| compound | space group | observed | method | formation energy [eV/atom] |
|---|---|---|---|---|
| tetragonal CoGa₂ | P4/mmm, #123 | - | LDA | -0.30 |
| triclinic GaCl₂F | P1̄, #2 | - | r2SCAN+rVV10 | -1.85 |
| CaMnO2 | I-42d | - | r2SCAN | -2.45 |
| tetragonal Zr₃Si₂ | P4/mbm, #127 | formation enthalpy = -385 kJ/mol, or -0.798 eV/atom (298 K) | r2SCAN | -0.93 |
| MnCoP2 | Pmc21 | - | r2SCAN | -0.53 |
| tetragonal YMnFeB₂ | I4̄m2, #119 | - | r2SCAN | -0.36 |
| orthorhombic Ba₃MgMn₆Cu₂As₆Te₂ | Imm2, #44 | - | HSEsol | -0.88 |
| tetragonal ZnAu₃GaSe₄ | P4/nmm, #129 | - | r2SCAN+rVV10 | -0.15 |
| tetragonal Cr₂TiNb₁₀VO₈ | P4/mmm, #123 | - | r2SCAN | -1.55 |
| orthorhombic ScTi₃O₆ | Cmmm, #65 | - | r2SCAN+U | -3.33 |
| monoclinic SrScRhS₄ | P2₁/c, #14 | - | r2SCAN | -1.66 |
| monoclinic PrZn₃WN₅ | P2₁, #4 | - | r2SCAN | -0.61 |
| trigonal BaCaPb₂Sn₂ | P3̄m1, #164 | - | r2SCAN | -0.54 |
| trigonal Ag₃PdGaO₄ | P3̄m1, #164 | - | r2SCAN | -0.77 |
| FeTaO4 | P2/c | - | r2SCAN+U+rVV10 | -2.59 |
| monoclinic BiGaTiS₅ | P2₁/m, #11 | - | r2SCAN+rVV10 | -0.90 |
| Sc4ZrN2 | Imm2 | - | r2SCAN | -1.17 |
| monoclinic NaSc₃Ti₅V₆N₁₅ | C2, #5 | - | PBEsol | -1.52 |
| Fe3Sb2 | C2/m | - | r2SCAN+rVV10 | 0.04 |
| orthorhombic ZnAl₂Si₂ | Pmma, #51 | - | r2SCAN | 0.03 |
| orthorhombic CsEuMgF₆ | Imma, #74 | - | r2SCAN+rVV10 | -3.74 |
| monoclinic CoGaSb₂ | Pm, #6 | - | r2SCAN+rVV10 | -0.03 |
| monoclinic GaBr₂ | C2/m, #12 | - | r2SCAN+rVV10 | -0.82 |
| Sr3AuPO2 | Pbcm | - | r2SCAN | -2.07 |